Calculated properties

alpha-Al2O3, defect pair of a F atom occupying an O lattice site and a Ca atom occupying an Al lattice site, charge +2, spin 1, about C1 symmetry, nucleus: Ca with 1 F at 2.10 Å and 5 O at 2.14 to 2.28 Å, part of the defect, 4.06 Å from the atom with the most spin; HSE06 (remark: the sign means little, as η is near 1); C_Q(⁴³Ca): 1.87 MHz; asymmetry of the EFG tensor: 0.90
clean RuAl(110) surface, ordered monolayer of the carboxylic acid C12H24O2 (R-COOH → RCOO* + ½ H2, R = undecyl), surface density 5.32 molecules per nm², 2 in each cell; optB88-vdW on rev-vdW-DF2 geometries (remark: this kind of calculation missed its lab check; r2SCAN+rVV10's magnetism here may be an artefact; such changes were mostly too negative; noisy by about 0.05 eV); WF shift vs. uncoated substrate: -1.49 eV